r²SCAN+rVV10, for its lowest face run on tetragonal NaNb6Ge6Sb6 (space group P4/nmm) finished: specific surface energy = 0.23 J/m², WF = 2.70 eV